{"compound": "Ag2GeTe4", "space_group": "I-42m, #121", "method": "r2SCAN+rVV10", "number of 4d electrons per silver atom in filled states": 9.8, "mean energy of the filled silver 4d states measured from the Fermi level [eV]": -4.45, "number of 4s electrons per germanium atom in filled states": 1.4, "mean energy of the filled germanium 4s states measured from the Fermi level [eV]": -9.46, "number of 4p electrons per germanium atom in filled states": 2.5, "number of 5s electrons per tellurium atom in filled states": 1.8}
{"compound": "LaMg4Ge2", "space_group": "P42/mnm, #136", "method": "r²SCAN", "size of the Mg NMR quadrupolar coupling CQ [MHz]": 1.62, "highest-frequency Mg NQR line [MHz]": 0.486, "electric field gradient Vzz at Ge [×10²¹ V/m²]": 5.74, "germanium electric field gradient (EFG) asymmetry parameter": 0.23, "size of the Ge NMR quadrupolar coupling CQ [MHz]": 27.2, "highest-frequency Ge NQR line [MHz]": 4.52}